Compound; Space group; System; Method; Remark; V/N [Å³/atom]
V-Pd compound V₂Pd; P4/nmm; under an applied pressure of 4 GPa; PET-OMat-S (machine-learned potential); -; 13.8
Br₅ClHfRb₂; I4mm; -; DFT-PBEsol; -; 32.5
Ce-Co-Sn compound Ce₃CoSn; Pm3̄m; -; DFT (r2SCAN); doubtful; 27.2
Zn₃Al₂Te₆ (zinc aluminum telluride); R3; -; DFT (LDA); -; 28.2